crystal & system & method & remark & O–O bond length [angstrom] & harmonic wavenumber of the highest localised defect vibration (host immobilised) [cm⁻¹] & average net Bader charge on that O [e] \\
\hline
interstitial O2 in a-InGaZnO with In:Ga:Zn = 1:3:6 & charge 0, as a triplet O2 molecule, with O bonded to no metal, and O bonded to no metal & r²SCAN & a learned potential made the glass & 1.206 & 1589 & -0.04 \\
(O2)_i in a-InZnO (In:Zn = 1:2) & charge -2, as a peroxide ion, with O bonded to Zn at 2.03 Å, In at 2.12 Å, and O bonded to Zn at 2.06 Å, Zn at 2.09 Å, In at 2.24 Å & r²SCAN & a learned potential made the glass; in a larger cell the conduction band may take its electrons & 1.448 & 944 & -0.69 \\
interstitial O2 in a-InGaZnO with In:Ga:Zn = 1:4:1 & charge -1, as a superoxide ion, with O bonded to Ga at 2.10 Å, In at 2.35 Å, and O bonded to Ga at 2.26 Å, Zn at 2.39 Å & r²SCAN & a learned potential made the glass & 1.319 & 1174 & -0.42 \\
(O2)_i in a-InGaO (In:Ga = 2:1) & charge -2, as a peroxide ion, with O bonded to Ga at 2.27 Å, In at 2.30 Å, In at 2.32 Å, and O bonded to In at 2.19 Å, In at 2.24 Å & r²SCAN & a learned potential made the glass & 1.475 & 881 & -0.70 \\
interstitial O2 in a-InGaZnO with In:Ga:Zn = 5:1:3 & charge -1, as a superoxide ion, with O bonded to Zn at 2.10 Å, In at 2.28 Å, and O bonded to Zn at 2.21 Å, Zn at 2.26 Å & r²SCAN & a learned potential made the glass & 1.327 & 1161 & -0.41 \\
O interstitial defect in a low-density amorphous InGaZnO4 network (4.75 g cm⁻³) & charge 0, as a peroxide ion, with O bonded to Zn at 2.01 Å, In at 2.25 Å, and O bonded to Ga at 1.90 Å, In at 2.27 Å & r²SCAN & a learned potential made the glass & 1.482 & 878 & -0.71 \\
interstitial oxygen in amorphous indium gallium zinc oxide (In:Ga:Zn = 4:1:1) & charge 0, as a peroxide ion, with O bonded to In at 2.12 Å, Ga at 2.18 Å, and O bonded to Zn at 1.97 Å, In at 2.12 Å & r²SCAN & a learned potential made the glass & 1.460 & 916 & -0.69 \\
(O2)_i in a-InGaO (In:Ga = 1:2) & charge -2, as a peroxide ion, with O bonded to Ga at 1.93 Å, In at 2.24 Å, and O bonded to Ga at 2.02 Å, Ga at 2.03 Å & r²SCAN & a learned potential made the glass & 1.469 & 909 & -0.72 \\
a-Ga-Zn-O (Ga:Zn = 1:2) containing an O_i defect & charge 0, as a peroxide ion, with O bonded to Zn at 1.97 Å, Ga at 2.21 Å, Zn at 2.24 Å, and O bonded to Zn at 1.93 Å, Zn at 2.00 Å & r²SCAN & a learned potential made the glass & 1.500 & 815 & -0.71 \\
an interstitial O2 molecule in amorphous Ga-Zn oxide (Ga:Zn = 5:1) & charge -1, as a superoxide ion, with O bonded to Ga at 2.09 Å, and O bonded to Ga at 2.20 Å & r²SCAN & a learned potential made the glass & 1.323 & 1179 & -0.40 \\
interstitial O2 in a-InGaZnO with In:Ga:Zn = 5:1:6 & charge 0, as a triplet O2 molecule, with O bonded to no metal, and O bonded to no metal & r²SCAN & a learned potential made the glass & 1.214 & 1507 & -0.08 \\
an interstitial O2 molecule in amorphous In-Ga-Zn oxide (In:Ga:Zn = 3:2:1) & charge -2, as a peroxide ion, with O bonded to Ga at 1.93 Å, In at 2.39 Å, and O bonded to Ga at 2.04 Å, In at 2.33 Å, In at 2.59 Å & r²SCAN & a learned potential made the glass & 1.475 & 889 & -0.72 \\